{"formula": "hexagonal Mn₄AuGeN₂", "sg": "No. 187", "xc": "DFT-r2SCAN", "3d-projected local density of states at the Fermi level per eV per manganese atom": 0.35, "5d-projected local density of states at the Fermi level per eV per gold atom": 0.081, "4s-projected local density of states at the Fermi level per eV per germanium atom": 0.028, "4p-projected local density of states at the Fermi level per eV per germanium atom": 0.17, "2p-projected local density of states at the Fermi level per eV per nitrogen atom": 0.20}
{"formula": "orthorhombic NaGaCl₂F₂", "sg": "No. 63", "xc": "DFT-r2SCAN", "4s-projected electron count per Ga site in the occupied bands": 0.6, "centroid of the occupied Ga 4s PDOS (E_VBM = 0) [eV]": -6.84, "4p-projected electron count per Ga site in the occupied bands": 0.7, "centroid of the occupied Ga 4p PDOS (E_VBM = 0) [eV]": -3.18, "3p-projected electron count per Cl site in the occupied bands": 5.4, "centroid of the occupied Cl 3p PDOS (E_VBM = 0) [eV]": -1.37}
{"formula": "monoclinic LiIrCl₆", "sg": "No. 5", "xc": "r2SCAN+rVV10", "formation energy from the elements [eV atom⁻¹]": -0.96}
{"formula": "La5GeTe4", "sg": "I4/m", "xc": "r2SCAN+rVV10", "5d-projected local density of states at the Fermi level per eV per lanthanum atom": 0.78, "4f-projected local density of states at the Fermi level per eV per lanthanum atom": 0.15, "4s-projected local density of states at the Fermi level per eV per germanium atom": 0.003, "4p-projected local density of states at the Fermi level per eV per germanium atom": 0.14, "5s-projected local density of states at the Fermi level per eV per tellurium atom": 0.004, "5p-projected local density of states at the Fermi level per eV per tellurium atom": 0.067}
{"formula": "orthorhombic C₉H₇FN₂O", "sg": "No. 19", "xc": "r2SCAN+rVV10", "average Bader volume of C [Å³]": 9.7, "average Bader volume of H [Å³]": 5.0, "average Bader volume of O [Å³]": 16.7, "average Bader volume of N [Å³]": 12.8, "average Bader volume of F [Å³]": 16.9}
{"formula": "hexagonal La₃NiPd₂Sn₃", "sg": "No. 189", "xc": "DFT-r2SCAN", "Re(ε) at 633 nm": 2.8, "ε″(633 nm)": 20}
{"formula": "rhombohedral Na₃Ag₃As₂", "sg": "No. 166", "xc": "r2SCAN shifted to the HSE06 gap", "refractive index at 589 nm (E ⊥ c)": 4.67, "refractive index along the c axis at 589 nm": 3.99}
{"formula": "rhombohedral GdOF", "xc": "DFT-r2SCAN", "Pugh's ratio B/G": 2.16, "speed of sound (longitudinal) [km/s]": 5.43, "transverse acoustic velocity [km/s]": 2.91, "v_m [km/s]": 3.25, "Debye temperature θ_D [K]": 403, "minimum lattice thermal conductivity [W m-1 K-1]": 1.1}